compound; space group; system; experimental value; functional; remark; E_vac − E_VBM [eV]
PtZrGe; F-43m; (1 1 0) face, 8.7 Å thin film; -; PBE; -; 3.89
HfO2; Pca2_1; (0 1 0) face, 5.1 Å thin film; -; LDA; -; 7.53
MoTiTe2Se2; -; sheet; -; MS2; -; 5.25
MoW2S5Se; -; sheet; -; revPBE; doubtful; 5.66
alpha-quartz SiO2; P3_221; (0001) face, 5.5 Å thin film; SiO2 (amorphous): ionisation energy = 9.4 eV; RPBE+D3; -; 8.18
BeCdSn2P4; I-4; (100) surface, 5.7 Å film; -; HSE06@PBE; -; 4.93
Mg3P2; P-3m1; (11-20) face, 10.3 Å thin film; -; LAK; -; 4.63
Au2O3; Fdd2; (010) surface, 12.8 Å film; -; PBE+D3; -; 6.49
CsRbI2; -; (11-20) film, about 11 Å thick ({110} on the underlying cubic axes), with K for the outermost Rb; -; revPBE+D3(BJ); -; 5.18
BiSbSeTe2; -; sheet; -; PBEsol; doubtful; 5.39
Cd2SSe; Pmn2_1; (1 0 0) face, 8.4 Å thin film; -; LAK; -; 6.23
BiLiO3; R-3c; (11-20) face, 5.5 Å thin film; -; TPSS; -; 7.02